- Ru(cyclo[CH2CHCHCHCHCH])(C6H6) adsorbed on Al/Ru-terminated RuAl(110): rev-vdW-DF2 (remark: this method missed its lab check; an adsorbate's ring lies on the surface, and has nearly left its metal) ΔEf (vs. Ru(s), CH4(g), H2(g)) 11.32 eV
- isolated Mo adatom at the A-type step (square microfacet) of Al(111): transition-state theory on PBEsol with r²SCAN+rVV10's prefactor (remark: the same calculation in r2SCAN+rVV10 missed its lab check on barriers; a lower site may have been missed; the adatom is metastable, as it's lower once it enters or rearranges the surface) hopping rate per path for step descent at 25 °C 2.2e-11 s⁻¹, hopping rate per path for step descent at 100 °C 1.1e-06 s⁻¹, hopping rate per path for step descent at 250 °C 0.26 s⁻¹, hopping rate per path for step descent at 400 °C 250 s⁻¹
- a CuInP2S6-type monolayer of CuAlP2Se6, uniform polarization reversal at fixed lattice, at the transition state: r²SCAN+rVV10 (remark: not checked against measurements) closest Cu–Se contact around 6-coordinate Cu 2.52 angstrom, longest Cu-Se distance for 6-coordinate Cu 2.94 angstrom, closest Al–Se contact around 6-coordinate Al 2.58 angstrom, longest Al-Se distance for 6-coordinate Al 2.60 angstrom
- vacant Si site near the boundary between Si2N2O and a Si(001) substrate, site with 4 bonded Si neighbours, 2.3 Å into Si from interface 1: HSE06 (remark: one site in one model) net spin moment of the cell at charge -2 0.00 μ_B, nearest Si–Si spacing across the vacancy for q = -2 2.56 angstrom
- InF3(01-12), ligand transfer F* + CCl4 → Cl* + CFCl3, which hands Cl to a top In atom (originally bonded to 6 F), 1.17 nm² cell: r²SCAN+rVV10 (remark: the saddle may be that of another motion) zero-point energy correction to the activation barrier, relative to the adsorbed state -0.01 eV, ZPE(TS) − ZPE(separated reactants) 0.01 eV
- SiH3Cl* → SiH3* + Cl* on the Ni-terminated (100) surface of δ-Ni2Si (b < a < c setting) with 2.9 CH2CHCH2/nm² preadsorbed, 1.05 nm² surface supercell: RPBE//rev-vdW-DF2 (remark: the layer rearranges into a higher form than its reference, and a lower one may exist; the barrier may be too high, as the path starts above the reactants' lowest state; the barrier may be too low, as DFT didn't follow the whole path) forward barrier Ea,fwd, referenced to the adsorbed reactant 1.18 eV, activation energy of the reverse reaction from the separately adsorbed products 1.21 eV
- the gas-phase ligand exchange HfH3F + AlH3 → HfH4 + AlH2F: collision-limit rate theory on ωB97M-V//ωB97X-D3(BJ) (remark: not checked against measurements; no saddle was found, and the real rate may be far lower; the pair may be trapped as a complex) base-10 logarithm of an upper bound on the probability of reaction per collision (100 °C, high-pressure limit) -9.2, base-10 logarithm of an upper bound on the probability of reaction per collision (200 °C, high-pressure limit) -7.3, base-10 logarithm of an upper bound on the probability of reaction per collision (300 °C, high-pressure limit) -6.0, base-10 logarithm of an upper bound on the probability of reaction per collision (400 °C, high-pressure limit) -5.2
- initially bare Si(100), with buckled dimers (p(2×2)), after adding 10.2 Cl per nm², one impact of a neutral 25 eV Kr atom, incident along the normal, aimed at a point 0.1 Å from the highest Si atom, on a line that passes 1.85 Å from Cl 1.0 Å above the top and 0.10 Å from Si at the top, slab at 0 K: r²SCAN molecular dynamics (remark: one trajectory, not a mean) max. Kr depth relative to the highest host atom (positive below, negative above) -1.20 angstrom, minimum projectile–Cl separation during the impact 2.31 angstrom, minimum projectile–Si separation during the impact 1.81 angstrom, max. recoil KE of any Si slab atom 3.51 eV, max. recoil KE of any Cl slab atom 3.47 eV